When gaseous RhCl3 is calculated with ωB97M(2)//PBE0-D3(BJ) (remark: a ground state's spin is unsure), the ΔEST (ET − ES) is 4.9 kJ mol⁻¹ and the energy of the quintet relative to the singlet is 41.7 kJ/mol.
We ran scalar-relativistic r²SCAN on the Cd–Tl pair (neutral atoms, isolated) (unrestricted formalism, lowest electronic state obtained) and found that its ⟨S**2⟩ at r = 1.5 Å is 3.76, its ⟨S**2⟩ at r = 1.6 Å is 0.75, its ⟨S**2⟩ at r = 1.8 Å is 0.76, its ⟨S**2⟩ at r = 2 Å is 0.76, its ⟨S**2⟩ at r = 2.2 Å is 0.76 and its ⟨S**2⟩ at r = 2.4 Å is 0.76.
When an O atom (bonded to 4 In; 2.72 Å from the defect) at an O vacancy holding one H (charge -1; as H on metal; the missing O was bonded to 3 In; nearest metals In at 2.0 Å, In at 2.6 Å, In at 2.9 Å, Zn at 3.1 Å and In at 3.6 Å) in low-density amorphous InGaZnO4 (4.75 g/cm³) is calculated with LAK on r²SCAN geometries (remark: such values missed their lab check; a learned potential made the glass; metals trap two of the electrons, and in HSE06 such forms are almost never as stable as charge +1), the oxygen-17 quadrupolar coupling C_Q is -2.29 MHz.
We ran LDA on perovskite SrZrO3 ((001) film at 0% biaxial strain, space group Pnma, pseudocubic axes a ≤ b, single domain at 0 K and fixed strain) (remark: not checked against measurements) and found that its through-thickness large-signal dielectric constant κ for a ±1 MV/cm field swing is 31.6, its change in out-of-plane polarization from 0 to 1 MV/cm is 2.71 μC cm⁻² and its ESD (1 MV/cm, field normal to film) is 1.32 J/cm³.
We ran r2SCAN on an In atom (bonded to 6 O; 3.27 Å from the defect) at interstitial H (charge +1; as a hydroxyl; nearest metals Ga at 2.5 Å, In at 2.5 Å, In at 2.5 Å, Zn at 2.7 Å and In at 3.3 Å) in amorphous In-Ga-Zn oxide (In:Ga:Zn = 4:1:1) (remark: not checked against measurements; a learned potential made the glass; without the cell's charged background, about 0.2 eV higher per unit of positive charge; with the core hole its sign may differ) and found that its initial-state In 1s core-level shift (CLS) from the mean In binding energy in the defect-free film is -0.27 eV and its change in the atom's initial-state In 1s binding energy on introducing the defect is 0.15 eV.
When O-deficient, Cd-doped monoclinic HfO2 (P21/c), 3.12% of cation sites holding Cd and 1.56% of O sites empty for charge neutrality (zero external stress, random alloy modelled by one Hf31CdO63 SQS) is calculated with HSE06 (remark: not checked against measurements), the smallest pseudocubic lattice constant is 5.135 Å, the second-longest pseudocubic lattice parameter is 5.178 Å and the largest pseudocubic lattice parameter is 5.310 Å.
When a (111) superlattice of rock-salt SrO and BaO (1 and 1 cation planes in turn, stress-free, space group R-3m, pseudocubic axes a ≤ b ≤ c, single domain at 0 K and fixed strain) is calculated with PBEsol (remark: not checked against measurements), the average static permittivity ⟨εs⟩ is 36.1, the out-of-plane static relative permittivity is 34.7, the static k-value in the a direction is 36.1, the static relative permittivity along the b axis is 36.1 and the static permittivity εc is 36.1.
When an ordered monolayer of the alkyne C12H5F17 (R-C≡CH → RCC* + ½ H2, R = 1H,1H,2H,2H-perfluorodecyl) on bare (111)-oriented copper surface (surface density 3.04 molecules per nm², 1 in each cell) is calculated with r²SCAN+rVV10 on rev-vdW-DF2 geometries (remark: this kind of calculation missed its lab check; such changes were mostly too negative), the work-function modification Δϕ due to the coating is -0.47 eV.